First-principles data

When an N dangling bond (backed by three Ga) with added F near the interface of Si3N4 on the polar faces of Al0.25Ga0.75N (1.0 Å into the Al0.25Ga0.75N from interface 2, the N face, (000-1), of Al0.25Ga0.75N against Si3N4) is calculated with r2SCAN (remark: one site in one model; a lower structure may be missing; the passivant doesn't stay bonded at the defect; the defect moves or rebonds away from this site; a nearby site is lower; a lower state of another sort isn't counted; its depth differs with its charge; the same calculation in HSE06 missed its lab check), the 0/-1 CTL relative to the Al$_{0.25}$Ga$_{0.75}$N VBM is 0.47 eV.

When an O vacancy with 2 N in place of 2 O beside it near the interface of Al2O3 on Al0.25Ga0.75N(0001) (0.8 Å into the amorphous Al2O3 from interface 1, the Ga face, (0001), of Al0.25Ga0.75N against Al2O3) is calculated with r2SCAN (remark: one site in one model; a metastable level in HSE06; the glass itself may hold the carrier; the same calculation in HSE06 missed its lab check), the +3/+2 CTL relative to the Al$_{0.25}$Ga$_{0.75}$N VBM is 0.24 eV.

When interstitial H near the interface of SiO$_2$ with Al$_{0.25}$Ga$_{0.75}$N of either polarity (SiO$_2$/Al$_{0.25}$Ga$_{0.75}$N(000-1) (N face) interface 2, 4.8 Å into the Al$_{0.25}$Ga$_{0.75}$N, 1 N bonded at q = +1, 3 Al bonded at q = -1) is calculated with HSE06 (remark: one site in one model; a metastable level; this method missed its lab check), the 0/-1 CTL relative to the Al$_{0.25}$Ga$_{0.75}$N VBM is 1.70 eV, the CTL (0/-1) depth below the Al$_{0.25}$Ga$_{0.75}$N CBM is 2.02 eV, the thermodynamic transition level ε(0/-1) relative to the valence band maximum of amorphous SiO$_2$ is 2.64 eV and the separation between the amorphous SiO$_2$ conduction-band edge and the 0/-1 trap level, E$_C$ − E$_t$ is 4.83 eV.